First-principles data

Q: What does r²SCAN on r²SCAN+rVV10 geometries give for a slab model of the orthorhombic Pca21 Hf₀.₅Zr₀.₅O₂ (111) surface (free-standing, 5 cation layers) ([001] polar axis, alternating Hf/Zr cation planes, OH⁻ adsorption on the positive face and H⁺ adsorption on the negative face, 3 of each per 91 Å² (1×2) cell) (remark: not checked against measurements; includes the effect of the field from its faces' net charge)?
A: The slab energy in excess of the bulk crystal and free H₂O at 0 K, divided by the total area of both surfaces is 0.924 J/m^2, the E − E_ref (ref.: bulk monoclinic P21/c with isolated H₂O at 0 K) is 316.3 meV per cation and the E_ads per charge pair put on the faces of the bare film by taking up H₂O (negative if favourable) is -1.851 eV.

Q: What does r²SCAN on r²SCAN+rVV10 geometries give for a slab model of the orthorhombic Pca21 ZrO₂ (001) surface (free-standing, 6 cation layers) (polar axis: c, cell area: 27 Å², NH₃ uptake: 2 per face per cell, face labels: as-cut polarization) (remark: not checked against measurements; the film left that phase as it relaxed, and what it became depends on the search)?
A: The slab energy in excess of the bulk crystal and free NH₃ at 0 K, divided by the total area of both surfaces is 0.618 J/m^2 and the E − E_ref (ref.: bulk monoclinic P21/c with isolated NH₃ at 0 K) is 221.6 meV per cation.

Task: estimate the HSE06 on r²SCAN+rVV10 geometries result for a freestanding HfO₂ membrane with (001) faces and 6 cation layers, derived from the tetragonal P42/nmc polymorph (indices for (a, b, c) = (3.6, 3.6, 5.2) Å, 1 HCl(ads) per 25 Å² on each side) (remark: not checked against measurements; the film left that phase as it relaxed, and what it became depends on the search).
Answer: slab energy in excess of the bulk crystal and free HCl at 0 K, divided by the total area of both surfaces 0.094 J/m^2, E − E_ref (ref.: bulk monoclinic P21/c with isolated HCl at 0 K) 179.5 meV per cation and average adsorption energy E_ads per HCl molecule, referenced to the clean slab (negative if favourable) -1.960 eV